Computed values

Hf₀.₅Zr₀.₅O₂ in the tetragonal P42/nmc structure with Mn replacing 9.38% of the cations, charge-balanced by vacancies on 4.69% of the O sites, cell and ions relaxed to zero stress, single Zr₁₅Hf₁₄Mn₃O₆₁ SQS cell by DFT-LDA (remark: the same calculation in r2SCAN+rVV10 missed its lab check; the tetragonal cell is distorted, and is tetragonal only on average; linear only in small fields) -> mean static relative permittivity at constant strain 29.2, lowest principal static κ at fixed strain 25.7, intermediate principal static dielectric constant at constant strain 29.1, greatest principal value of the static relative permittivity tensor at zero strain change 33.0
Hf₀.₇₅Zr₀.₂₅O₂ in the tetragonal P42/nmc structure with Sr replacing 6.25% of the cations, charge-balanced by vacancies on 3.12% of the O sites, cell and ions relaxed to zero stress, single Hf₂₃Zr₇Sr₂O₆₂ SQS cell by DFT-LDA (remark: the same calculation in r2SCAN+rVV10 missed its lab check; the tetragonal cell is distorted, and is tetragonal only on average; linear only in small fields) -> mean static relative permittivity at constant strain 39.7, lowest principal static κ at fixed strain 27.3, intermediate principal static dielectric constant at constant strain 34.0, greatest principal value of the static relative permittivity tensor at zero strain change 57.8
Mg-substituted m-phase Hf₀.₅Zr₀.₅O₂ (P21/c) with a Mg cation fraction of 6.25% and a compensating O-vacancy fraction of 3.12%, lattice-matched to the polar phase's (001) plane under +2% biaxial strain, own minimum-energy orientation, cation disorder from a single Hf₁₅Zr₁₅Mg₂O₆₂ SQS by r2SCAN+rVV10 (remark: not checked against measurements) -> mean static relative permittivity at constant strain 17.7, clamped out-of-plane static permittivity, with the long and twofold axes both in the film plane 19.3, average ion-clamped dielectric constant ε∞ 4.58, lowest principal static κ at fixed strain 15.5, intermediate principal static dielectric constant at constant strain 18.3, greatest principal value of the static relative permittivity tensor at zero strain change 19.3
tetragonal (P42/nmc) Hf₀.₅Zr₀.₅O₂ co-doped with 3.12 at.% Ge and 3.12 at.% Ti (cation basis), cell and ions relaxed to zero stress, single Hf₁₅Zr₁₅GeTiO₆₄ SQS cell by r2SCAN meta-GGA (remark: the same calculation in r2SCAN+rVV10 missed its lab check; the cell is held, and may deform if free) -> mean static relative permittivity at constant strain 56.5, lowest principal static κ at fixed strain 18.9, intermediate principal static dielectric constant at constant strain 70.2, greatest principal value of the static relative permittivity tensor at zero strain change 80.4
tetragonal (P42/nmc) ZrO2 with Ba on 3.12% of the cation sites and compensating vacancies on 1.56% of the O sites, clamped to the polar phase's (111) plane at -2% biaxial strain, in its own lowest orientation, one quasi-random Zr31BaO63 cell by r2SCAN+rVV10 (remark: this method missed its lab check; the tetragonal cell is distorted, and is tetragonal only on average) -> mean static relative permittivity at constant strain 37.4, out-of-plane static dielectric constant (constant strain, fourfold axis ~55° from the surface normal) 40.0, lowest principal static κ at fixed strain 20.4, intermediate principal static dielectric constant at constant strain 42.6, greatest principal value of the static relative permittivity tensor at zero strain change 49.2
rutile-type TiO₂ with 1 substitutional Sr on the Ti sublattice and 1 vacancy on the O sublattice per 16-formula-unit cell, lowest-energy config. found, zero-stress cell, s.g. Cm, ideal-rutile axes a ≤ b, monodomain, const. strain, 0 K by r2SCAN+rVV10 with PBEsol's Born charges and ε∞ (remark: this method missed its lab check; the rutile cell is partly reconstructed; the rutile cell can't hold a distortion that may lower it; the cell is polar, so this may be a frozen ferroelectric's response; undoped rutile TiO2 comes out much too soft) -> ⟨εs⟩ 126, static k-value in the a direction 92.1, static εr along b 92.1, static permittivity parallel to the c axis 195
tetragonal Hf₀.₅Zr₀.₅O₂ in P42/nmc with non-compensating O vacancies at 1.56% of the O sites, cell and ions relaxed to zero stress, single Hf₁₆Zr₁₆O₆₃ SQS cell by HSE06 hybrid DFT (remark: the same calculation in r2SCAN+rVV10 missed its lab check; functionals disagree widely) -> mean static relative permittivity at constant strain 62.9, lowest principal static κ at fixed strain 18.0, intermediate principal static dielectric constant at constant strain 85.2, greatest principal value of the static relative permittivity tensor at zero strain change 85.6
Pca2₁ HfO₂, (011) film, biaxial in-plane strain of -3% by r2SCAN meta-GGA (remark: not checked against measurements) -> mean static relative permittivity at constant strain 20.3, low-frequency dielectric constant along the growth direction at constant strain 22.4, average ion-clamped dielectric constant ε∞ 4.73, ε11^S (static, a = long axis) 17.4, constant-strain static dielectric constant, b-axis component 22.5, κ along the polar axis c (static, fixed strain) 21.1
tetragonal (P42/nmc) ZrO₂ co-doped with 12.5 at.% Al and 12.5 at.% Ta (cation basis), cell and ions relaxed to zero stress, single Zr₂₄Al₄Ta₄O₆₄ SQS cell by r2SCAN+rVV10 (remark: this method missed its lab check; the tetragonal cell is distorted, and is tetragonal only on average; the cell is held, and may deform if free) -> mean static relative permittivity at constant strain 41.9, lowest principal static κ at fixed strain 19.3, intermediate principal static dielectric constant at constant strain 46.2, greatest principal value of the static relative permittivity tensor at zero strain change 60.3
tetragonal (P42/nmc) Hf0.5Zr0.5O2 with Al on 12.5% of the cation sites, Si on 6.25% of the cation sites and compensating vacancies on 3.12% of the O sites, stress-free, one quasi-random Hf13Zr13Al4Si2O62 cell by DFT-LDA (remark: the same calculation in r2SCAN+rVV10 missed its lab check; the tetragonal cell is distorted, and is tetragonal only on average; linear only in small fields) -> mean static relative permittivity at constant strain 28.1, lowest principal static κ at fixed strain 23.0, intermediate principal static dielectric constant at constant strain 25.4, greatest principal value of the static relative permittivity tensor at zero strain change 35.9
ZrO₂ in the monoclinic P21/c phase with cation-site fractions of 6.25% Y and 6.25% Gd and a compensating O-site vacancy fraction of 3.12%, cell and ions relaxed to zero stress, single Zr₂₈Y₂Gd₂O₆₂ SQS cell by HSE06 hybrid DFT -> mean static relative permittivity at constant strain 19.2, lowest principal static κ at fixed strain 16.8, intermediate principal static dielectric constant at constant strain 19.6, greatest principal value of the static relative permittivity tensor at zero strain change 21.2
P42/nmc HfO₂ containing 3.12 cation% Al, 3.12 cation% Gd and compensating vacancies on 1.56% of O sites, cell and ions relaxed to zero stress, single Hf₃₀AlGdO₆₃ SQS cell by DFT-LDA (remark: the same calculation in r2SCAN+rVV10 missed its lab check; the tetragonal cell is distorted, and is tetragonal only on average; linear only in small fields) -> mean static relative permittivity at constant strain 35.6, lowest principal static κ at fixed strain 20.2, intermediate principal static dielectric constant at constant strain 36.9, greatest principal value of the static relative permittivity tensor at zero strain change 49.8
Hf₀.₅Zr₀.₅O₂ (polar orthorhombic Pca2₁) doped with Mg on 3.12% of the cation sublattice and charge-balanced by vacancies on 1.56% of O sites, (001) growth plane, 0% biaxial strain, disorder represented by a single quasi-random Zr₁₆Hf₁₅MgO₆₃ supercell by DFT (PBEsol) (remark: not checked against measurements) -> mean static relative permittivity at constant strain 24.1, low-frequency dielectric constant along the growth direction at constant strain 25.4, average ion-clamped dielectric constant ε∞ 5.25, ε11^S (static, a = long axis) 21.0, constant-strain static dielectric constant, b-axis component 26.0, κ along the polar axis c (static, fixed strain) 25.4
tetragonal (P42/nmc) Hf₀.₅Zr₀.₅O₂ co-doped with 12.5 at.% Gd and 12.5 at.% Ta (cation basis), cell and ions relaxed to zero stress, single Hf₁₂Zr₁₂Gd₄Ta₄O₆₄ SQS cell by r2SCAN+rVV10 (remark: this method missed its lab check; the tetragonal cell is distorted, and is tetragonal only on average) -> mean static relative permittivity at constant strain 38.5, lowest principal static κ at fixed strain 23.5, intermediate principal static dielectric constant at constant strain 43.6, greatest principal value of the static relative permittivity tensor at zero strain change 48.5
Al- and F-doped o-HfO₂ (Pca2₁), Al on 6.25% of cation sites and F on 3.12% of anion sites, cell and ions relaxed to zero stress, single Hf₃₀Al₂O₆₂F₂ SQS cell by r2SCAN+rVV10 -> mean static relative permittivity at constant strain 21.6, ε11^S (static, a = long axis) 19.5, constant-strain static dielectric constant, b-axis component 22.7, κ along the polar axis c (static, fixed strain) 22.6
HfO₂ (polar orthorhombic Pca2₁) doped with Y on 6.25% of the cation sublattice and charge-balanced by vacancies on 1.56% of O sites, (001) growth plane, 0% biaxial strain, disorder represented by a single quasi-random Hf₃₀Y₂O₆₃ supercell by r2SCAN meta-GGA (remark: not checked against measurements) -> mean static relative permittivity at constant strain 21.7, low-frequency dielectric constant along the growth direction at constant strain 22.7, average ion-clamped dielectric constant ε∞ 4.64, ε11^S (static, a = long axis) 19.1, constant-strain static dielectric constant, b-axis component 23.2, κ along the polar axis c (static, fixed strain) 22.7
ZrO₂ in the tetragonal P42/nmc structure with Gd replacing 6.25% of the cations, charge-balanced by vacancies on 1.56% of the O sites, lattice-matched to the polar phase's (111) plane under -1% biaxial strain, own minimum-energy orientation, cation disorder from a single Zr₃₀Gd₂O₆₃ SQS by DFT-LDA (remark: the same calculation in r2SCAN+rVV10 missed its lab check) -> mean static relative permittivity at constant strain 35.8, out-of-plane static dielectric constant (constant strain, fourfold axis ~55° from the surface normal) 37.8, lowest principal static κ at fixed strain 23.9, intermediate principal static dielectric constant at constant strain 37.1, greatest principal value of the static relative permittivity tensor at zero strain change 46.4
Hf₀.₅Zr₀.₅O₂ (polar orthorhombic Pca2₁) doped with Sc on 6.25% of the cation sublattice and charge-balanced by vacancies on 1.56% of O sites, (111) growth plane, 0% biaxial strain, disorder represented by a single quasi-random Hf₁₅Zr₁₅Sc₂O₆₃ supercell by r2SCAN meta-GGA (remark: not checked against measurements) -> mean static relative permittivity at constant strain 23.4, low-frequency dielectric constant along the growth direction at constant strain 23.0, average ion-clamped dielectric constant ε∞ 4.83, ε11^S (static, a = long axis) 20.3, constant-strain static dielectric constant, b-axis component 24.8, κ along the polar axis c (static, fixed strain) 25.1
(Y, Al) co-substituted perovskite SrTiO₃ (6 Y on Sr sites and 6 Al on Ti sites per 8 formula units), one quasi-random cell, stress-free, space group Pm, pseudocubic axes a ≤ b ≤ c, single domain at 0 K and fixed strain by DFT-LDA (remark: the same calculation in r2SCAN+rVV10 missed its lab check; omits the quantum motion that keeps real SrTiO3 non-polar) -> ⟨εs⟩ 22.1, static k-value in the a direction 24.6, static εr along b 20.3, static permittivity parallel to the c axis 21.5
polar orthorhombic (Pca21) ZrO2 with Te on 6.25% of the cation sites, stress-free, one quasi-random Zr30Te2O64 cell by r2SCAN+rVV10 -> mean static relative permittivity at constant strain 25.7, ε11^S (static, a = long axis) 23.2, constant-strain static dielectric constant, b-axis component 27.8, κ along the polar axis c (static, fixed strain) 26.2
HfO₂ in the tetragonal P42/nmc structure with Sc replacing 6.25% of the cations, charge-balanced by vacancies on 1.56% of the O sites, lattice-matched to the polar phase's (001) plane under -2% biaxial strain, own minimum-energy orientation, cation disorder from a single Hf₃₀Sc₂O₆₃ SQS by r2SCAN meta-GGA (remark: the same calculation in r2SCAN+rVV10 missed its lab check) -> mean static relative permittivity at constant strain 50.3, static ε^S33 in the film frame, with the fourfold axis in the film plane 75.9, lowest principal static κ at fixed strain 17.9, intermediate principal static dielectric constant at constant strain 54.3, greatest principal value of the static relative permittivity tensor at zero strain change 78.8
polar o-Hf₀.₅Zr₀.₅O₂ with 6.25% of the cations replaced by Ce, (111) growth plane, +2% biaxial strain, disorder represented by a single quasi-random Hf₁₅Zr₁₅Ce₂O₆₄ supercell by r2SCAN meta-GGA (remark: not checked against measurements) -> mean static relative permittivity at constant strain 27.9, low-frequency dielectric constant along the growth direction at constant strain 26.4, average ion-clamped dielectric constant ε∞ 5.00, ε11^S (static, a = long axis) 22.7, constant-strain static dielectric constant, b-axis component 30.4, κ along the polar axis c (static, fixed strain) 30.5
polar o-HfO₂ with 6.25% of the cations replaced by Ce, (001) growth plane, -1% biaxial strain, disorder represented by a single quasi-random Hf₃₀Ce₂O₆₄ supercell by DFT-LDA (remark: not checked against measurements) -> mean static relative permittivity at constant strain 21.7, low-frequency dielectric constant along the growth direction at constant strain 22.2, average ion-clamped dielectric constant ε∞ 5.34, ε11^S (static, a = long axis) 19.3, constant-strain static dielectric constant, b-axis component 23.4, κ along the polar axis c (static, fixed strain) 22.2
tetragonal (P42/nmc) ZrO₂ co-doped with 12.5 at.% Gd and 12.5 at.% Nb (cation basis), cell and ions relaxed to zero stress, single Zr₂₄Gd₄Nb₄O₆₄ SQS cell by HSE06 hybrid DFT (remark: the same calculation in r2SCAN+rVV10 missed its lab check) -> mean static relative permittivity at constant strain 36.6, lowest principal static κ at fixed strain 23.2, intermediate principal static dielectric constant at constant strain 42.8, greatest principal value of the static relative permittivity tensor at zero strain change 43.7
La-substituted m-phase Hf₀.₅Zr₀.₅O₂ (P21/c) with a La cation fraction of 6.25% and a compensating O-vacancy fraction of 1.56%, lattice-matched to the polar phase's (001) plane under +3% biaxial strain, own minimum-energy orientation, cation disorder from a single Hf₁₅Zr₁₅La₂O₆₃ SQS by r2SCAN meta-GGA (remark: not checked against measurements) -> mean static relative permittivity at constant strain 20.5, clamped out-of-plane static permittivity, with the long and twofold axes both in the film plane 22.5, average ion-clamped dielectric constant ε∞ 4.65, lowest principal static κ at fixed strain 17.6, intermediate principal static dielectric constant at constant strain 21.3, greatest principal value of the static relative permittivity tensor at zero strain change 22.6
P42/nmc tetragonal ZrO₂ containing 6.25% germanium on the metal sites, lattice-matched to the polar phase's (111) plane under 0% biaxial strain, own minimum-energy orientation, cation disorder from a single Zr₃₀Ge₂O₆₄ SQS by r2SCAN meta-GGA (remark: the same calculation in r2SCAN+rVV10 missed its lab check) -> mean static relative permittivity at constant strain 43.6, out-of-plane static dielectric constant (constant strain, fourfold axis ~55° from the surface normal) 44.3, lowest principal static κ at fixed strain 18.9, intermediate principal static dielectric constant at constant strain 54.1, greatest principal value of the static relative permittivity tensor at zero strain change 57.9
perovskite modification of BaZrO₃, (110) film at +2% biaxial strain, space group Ibam, pseudocubic axes a ≤ b, single domain at 0 K and fixed strain by r2SCAN+rVV10 with PBEsol's Born charges and ε∞ (remark: not checked against measurements) -> ⟨εs⟩ 65.8, total (electronic + ionic) out-of-plane dielectric constant 45.2, static k-value in the a direction 54.0, static εr along b 54.2, static permittivity parallel to the c axis 89.0
ZrO₂ (polar orthorhombic Pca2₁) doped with Y on 6.25% of the cation sublattice and charge-balanced by vacancies on 1.56% of O sites, (001) growth plane, +1% biaxial strain, disorder represented by a single quasi-random Zr₃₀Y₂O₆₃ supercell by r2SCAN meta-GGA (remark: not checked against measurements) -> mean static relative permittivity at constant strain 27.2, low-frequency dielectric constant along the growth direction at constant strain 29.8, average ion-clamped dielectric constant ε∞ 4.94, ε11^S (static, a = long axis) 22.2, constant-strain static dielectric constant, b-axis component 29.5, κ along the polar axis c (static, fixed strain) 29.8
tetragonal (P42/nmc) ZrO2 with Ga on 6.25% of the cation sites and compensating vacancies on 1.56% of the O sites, clamped to the polar phase's (001) plane at +1% biaxial strain, in its own lowest orientation, one quasi-random Zr30Ga2O63 cell by DFT (PBEsol) (remark: the same calculation in r2SCAN+rVV10 missed its lab check; the tetragonal cell is distorted, and is tetragonal only on average; functionals disagree widely) -> mean static relative permittivity at constant strain 18.7, static ε^S33 in the film frame, with the fourfold axis in the film plane 20.8, lowest principal static κ at fixed strain 15.3, intermediate principal static dielectric constant at constant strain 19.5, greatest principal value of the static relative permittivity tensor at zero strain change 21.3
Hf₀.₅Zr₀.₅O₂ (polar orthorhombic Pca2₁) doped with Sb on 12.5% of the cation sublattice and charge-balanced by vacancies on 3.12% of O sites, cell and ions relaxed to zero stress, single Hf₁₄Zr₁₄Sb₄O₆₂ SQS cell by r2SCAN+rVV10 -> mean static relative permittivity at constant strain 28.1, ε11^S (static, a = long axis) 23.7, constant-strain static dielectric constant, b-axis component 28.4, κ along the polar axis c (static, fixed strain) 32.0
monoclinic (P21/c) ZrO2 with La on 6.25% of the cation sites and Nb on 6.25% of the cation sites, clamped to the polar phase's (001) plane at +2% biaxial strain, in its own lowest orientation, one quasi-random Zr28La2Nb2O64 cell by r2SCAN+rVV10 (remark: not checked against measurements) -> mean static relative permittivity at constant strain 22.1, clamped out-of-plane static permittivity, with the long and twofold axes both in the film plane 25.7, average ion-clamped dielectric constant ε∞ 4.92, lowest principal static κ at fixed strain 17.7, intermediate principal static dielectric constant at constant strain 22.2, greatest principal value of the static relative permittivity tensor at zero strain change 26.4
rutile-structured TiO₂, (110) film clamped to the lattice of MoO2, space group Imma, the ideal rutile cell's axes a ≤ b, single domain at 0 K and fixed strain by DFT-LDA (remark: the same calculation in r2SCAN+rVV10 missed its lab check; undoped rutile TiO2 comes out much too soft) -> ⟨εs⟩ 65.0, total (electronic + ionic) out-of-plane dielectric constant 62.9, static k-value in the a direction 49.9, static εr along b 49.9, static permittivity parallel to the c axis 95.3